First-principles data

GGA-PBEsol predicts that ZnN4H8Br2 (space group C2/m) (+2% (001) biaxial strain) has a volume per atom of 10.3 Å^3/atom.
r²SCAN predicts that K2SbNbO6 (space group Fm-3m) has a volume per atom of 12.8 Å^3/atom.
GGA-PBEsol gives Ag2HgBi (space group F-43m) a volume per atom of 21.6 Å^3/atom.
GGA-PBE gives LuNi4P2 (space group P42/mnm) a volume per atom of 12.6 Å^3/atom.